First-principles data

compound, system, theory, remark, reaction energy from the separated reactants to the adsorbed products [eV], reaction energy between isolated reactants and isolated products [eV]
a-HfO₂ slab with 6.7 surface OH per nm², "reaction [C6H6N]* + ZnEt2 → Et* + [C6H6N]ZnEt (ZnEt2 = diethylzinc) at a full inhibitor layer of aniline (bound by aniline + OH* → C6H6N* + H2O; 4.2 per nm²), less one molecule per cell,, 1.19 nm² cell", rev-vdW-DF2//r²SCAN+rVV10, not checked against measurements; one patch of a glass that a learned potential made, 0.49, 1.23